Computed values

| Formula | Case | Method | Remark | Peak total electron-impact ionization cross section [Å²] |
|---|---|---|---|---|
| gaseous InHMeCl | name: chlorohydrido(methyl)indium | binary-encounter-Bethe (BEB) theory on G0W0 levels//ωB97X-D3(BJ) | this method missed its lab check | 11.5 |